Simulation summary

Q: What does r2SCAN meta-GGA give for CaNb2Rh3 (P4/mmm)?
A: The permittivity at 633 nm (ε1) is 2.6 and the permittivity at 633 nm (ε2) is 19.

Q: What does r2SCAN meta-GGA give for tetragonal Pd₅SiY (P4/mmm)?
A: The permittivity at 633 nm (ε1) is 9.1 and the permittivity at 633 nm (ε2) is 25.

Q: What does r2SCAN meta-GGA give for orthorhombic Cu₆MgZn₆ (Immm)?
A: The permittivity at 633 nm (ε1) is -23 and the permittivity at 633 nm (ε2) is 23.

Task: estimate the r2SCAN meta-GGA result for monoclinic Ge₂La₃Pd₄ (C2/m).
Answer: permittivity at 633 nm (ε1) -4.9 and permittivity at 633 nm (ε2) 13

Task: estimate the r2SCAN meta-GGA result for orthorhombic Ag₅In₇Sr (Imm2).
Answer: permittivity at 633 nm (ε1) -21 and permittivity at 633 nm (ε2) 23

Task: estimate the r2SCAN meta-GGA result for orthorhombic Mg₅Sb₄ (Cmce).
Answer: permittivity at 633 nm (ε1) 14 and permittivity at 633 nm (ε2) 19

Task: estimate the r2SCAN meta-GGA result for IrS2 (C2/m).
Answer: permittivity at 633 nm (ε1) 13 and permittivity at 633 nm (ε2) 8.5

Task: estimate the r2SCAN meta-GGA result for Mo3Ir5 (Amm2).
Answer: permittivity at 633 nm (ε1) 8.7 and permittivity at 633 nm (ε2) 41

Q: What does r2SCAN meta-GGA give for cubic NiRhSc₂ (Fm3̄m)?
A: The permittivity at 633 nm (ε1) is -3.2 and the permittivity at 633 nm (ε2) is 8.4.

Q: What does r2SCAN meta-GGA give for orthorhombic Ag₅Ca₆Ga (Cmmm)?
A: The permittivity at 633 nm (ε1) is -7.7 and the permittivity at 633 nm (ε2) is 5.8.

Q: What does r2SCAN meta-GGA give for FeAu4 (I4/mmm)?
A: The permittivity at 633 nm (ε1) is -10 and the permittivity at 633 nm (ε2) is 11.

Q: What does r2SCAN+rVV10 give for tetragonal SnTeU (P4/nmm)?
A: The permittivity at 633 nm (ε1) is 3.4 and the permittivity at 633 nm (ε2) is 9.7.

Q: What does r2SCAN meta-GGA give for trigonal CoFNa₂Te₂ (P3̄m1)?
A: The permittivity at 633 nm (ε1) is 2.9 and the permittivity at 633 nm (ε2) is 13.

Q: What does r2SCAN meta-GGA give for tetragonal O₄ScSr₂ (I4/mmm)?
A: The permittivity at 633 nm (ε1) is 0.58 and the permittivity at 633 nm (ε2) is 0.43.

Q: What does r2SCAN+U give for cubic AgCu₃F₁₂Li₄ (Im3̄)?
A: The permittivity at 633 nm (ε1) is 2.1 and the permittivity at 633 nm (ε2) is 0.37.

Q: What does r2SCAN meta-GGA give for ScMgIrPt (P4mm)?
A: The permittivity at 633 nm (ε1) is -12 and the permittivity at 633 nm (ε2) is 17.

Q: What does r2SCAN meta-GGA give for monoclinic Ga₃Pt₇ (C2/m)?
A: The permittivity at 633 nm (ε1) is 1.9 and the permittivity at 633 nm (ε2) is 25.

Task: estimate the r2SCAN meta-GGA result for orthorhombic B₆Ni₃Tm₂ (Cmmm).
Answer: permittivity at 633 nm (ε1) -5.1 and permittivity at 633 nm (ε2) 20

Task: estimate the r2SCAN meta-GGA result for hexagonal NiPbSc (P6̄2m).
Answer: permittivity at 633 nm (ε1) 5.3 and permittivity at 633 nm (ε2) 21

Q: What does r2SCAN meta-GGA give for LaAuGa3 (Cmcm)?
A: The permittivity at 633 nm (ε1) is -2.3 and the permittivity at 633 nm (ε2) is 24.

Q: What does r2SCAN meta-GGA give for orthorhombic BaRhSn₂ (Cmcm)?
A: The permittivity at 633 nm (ε1) is 2.0 and the permittivity at 633 nm (ε2) is 8.9.

Q: What does r2SCAN meta-GGA give for tetragonal Gd₂IrPb (P4/mmm)?
A: The permittivity at 633 nm (ε1) is -0.85 and the permittivity at 633 nm (ε2) is 21.

Q: What does r2SCAN meta-GGA give for Sc5Pt3 (P63/mcm)?
A: The permittivity at 633 nm (ε1) is -6.9 and the permittivity at 633 nm (ε2) is 20.

Q: What does r2SCAN meta-GGA give for tetragonal AlMo₂Si₃ (P4mm)?
A: The permittivity at 633 nm (ε1) is 16 and the permittivity at 633 nm (ε2) is 9.7.